Calculated properties

Compound; Symmetry; Case; Functional; Remark; Result
Sr4Au4AsPBi2; Imm2; -; PBEsol; -; atomic volume 26 Å³/atom
MnFe; P4/mmm; -; PBEsol; doubtful; formation enthalpy 0.0 eV atom⁻¹
ordered Hg0.2Mg0.8S; Cm; chlorine incorporated on the sulfur sublattice (Cl_S) (site 2 of 5), 1 in every 15 substituted; r2SCAN; doubtful: the moment doesn't fit the electron count, so bands are partly filled on this k-mesh; "net μ_spin per cell 0.556 μB; maximum spin magnetic moment on a single atom 0.059 μB"
3R-MoS2; R3m; free-standing 2D crystal, 1-layer; LDA (VWN); -; calculated electronic band gap 1.7 eV
Bi2O2Te; I4/mmm; (101) surface, 11.5 Å film; PBE; -; calculated electronic band gap 0.6 eV
CsSr2AsCl2; P-6m2; neutral strontium antisite on the cesium site (Sr_Cs), vs. pure elements, 24 atoms/cell; revTPSS; doubtful: it includes the strain energy of another functional's geometry; formation energy E_f 1.3 eV
ordered PtGe0.5Si0.5; -; film, in (100) orientation,, ~7 Å thick, indexed on the ordered crystal's axes; PBEsol; -; "cell parameter a 5.708 Å; b-axis lattice constant 5.983 Å; avg. NN distance rNN 2.401 Å; thickness excluding van der Waals radii 5.833 Å"
GaN; -; (10-10) film, about 14 Å thick, with In for the outermost Ga; HSE06@PBE; -; E_vac − E_VBM 5.6 eV
rocksalt ScN; -; -; optB88-vdW; -; density of states N(E) averaged over approximately EF ± 0.4 eV 0.033 states/eV per atom
Al2NP(11-20); P3m1; 6.9 Å slab; HSE06; -; electron affinity 3.4 eV
FeGa3(001); P42/mnm; 9.9 Å slab; PET-OMat-S (machine-learned potential); -; surface energy 1.5 J m⁻²
TaMnGe4; C2/m; -; PBEsol; -; atomic volume 15 Å³/atom